Calculated properties

We ran PET-OMat-S (machine-learned potential) on AgCu2In (F-43m, no. 216) and found that its cell volume per atom is 15.9 A^3/atom.